HSE06-D3(BJ)//r²SCAN+rVV10 gives the etch step COF2(g) → COF (on 1 P) + F (on 1 In) (COF2 breaking its C-F bond) on InP(110) at zero adsorbate coverage (1.47 nm² cell) (remark: not checked against measurements) a reaction energy from the separated reactants to the product of -0.91 eV.

RPBE//rev-vdW-DF2 gives CH$_{3}$C(CH)OH(ads) → CH$_{3}$C(C)OH(ads) + H(ads) on the Ir(100) surface (remark: not checked against measurements) a reaction energy E$_{rxn}$, non-interacting separate adsorbates of -0.70 eV.

optB88-vdW//rev-vdW-DF2 gives the surface reaction cyclo[C(CH$_{2}$CH$_{3}$)(SiI$_{3}$)CHCHCHCH](ads) → cyclo[C(CH$_{2}$CH$_{3}$)(SiI$_{2}$)CHCHCHCH](ads) + I(ads) on CoSi$_{2}$(110) with mixed Co/Si termination (remark: not checked against measurements) a reaction energy E$_{rxn}$, non-interacting separate adsorbates of -1.65 eV.

rev-vdW-DF2 gives the reaction Al(C2H5)* + H* → Al* + C2H6* on Al/Cu-terminated η2-CuAl(001) (axes b < c < a) (remark: this method puts whole depositions too far uphill) a reaction energy E$_{rxn}$, non-interacting separate adsorbates of -0.15 eV.

RPBE//r²SCAN+rVV10 gives the reaction OH* + H2O2 → OOH* + H2O (surface group's replacement) on hydroxylated hexagonal La2O3(0001), with 10.0 OH per nm² (1.20 nm² cell) (remark: not checked against measurements; the product isn't quite the equation's) a net reaction energy including product desorption, from separated reactants to separated products of -0.17 eV, an E$_{rxn}$ with the gaseous product still adsorbed, relative to the separated reactants of -0.16 eV and a ΔE$_{des}$ of the gaseous product of -0.02 eV.

r²SCAN+rVV10//rev-vdW-DF2 predicts that the elementary step *NH$_{3}$ → *NH$_{2}$ + *H on Rh(111) in the presence of 1.9 adsorbed MeCp per nm² (1.57 nm² cell) (remark: not checked against measurements; the slab's lower magnetic state isn't used) has a reaction energy E$_{rxn}$, non-interacting separate adsorbates of 0.00 eV.

optB88-vdW//rev-vdW-DF2 gives splitting of Mo(PF$_{3}$)$_{6}$* into Mo(PF$_{3}$)$_{5}$* and PF$_{3}$* on the (110) face of molybdenum with preadsorbed oxygen at 6.8 × 10¹⁴ cm⁻² (1.75 nm² cell) (remark: this method puts whole depositions too far uphill; a bond is so stretched that an adsorbate may be little more than its pieces) a reaction energy E$_{rxn}$, non-interacting separate adsorbates of -0.55 eV.

rev-vdW-DF2 on r²SCAN+rVV10 geometries predicts that the reaction Si-CH3 + CH3OH → Si-OCH3 + CH4 of one molecule with one Si-CH3 bond in organosilicate glass (SiCOH) with CH3/Si = 1/3 (Si$_{30}$C$_{10}$O$_{55}$H$_{30}$ model) (at one 1.83 Å bond picked for a low transition state, with the attacked Si bonded to 3 O and 1 C, and the leaving C to 3 H and 1 Si at angles of 108°, 112° and 113° to the bond) (remark: the same calculation in r2SCAN+rVV10 missed its lab check on reaction energies; the glass is a bond-switching model) has a reaction energy E$_{rxn}$ (w.r.t. the isolated molecule and bare glass, by-product outgassed, negative if downhill) of -1.20 eV.